Computed values

[RPBE//rev-vdW-DF2] elementary step RuF₅* + AlCl₂* → RuF₄* + AlCl₂F* on Al/Ru-terminated RuAl(110): energy barrier measured from the isolated adsorbed reactants = 0.43 eV
[DFT (LDA)] perovskite KNbO3, (110) film at -2% biaxial strain, space group Amm2, pseudocubic axes a ≤ b, single domain at 0 K and fixed strain (remark: the same calculation in r2SCAN+rVV10 missed its lab check; the cell is polar, so this may be a frozen ferroelectric's response): relative permittivity normal to the film between −1 and +1 MV/cm = 38.8, induced OOP polarization at 1 MV/cm (dielectrically stiffer sense) = 3.05 μC cm⁻², dielectric energy storage density under 1 MV/cm perpendicular to the film for the stiffer field sign = 1.46 J/cm³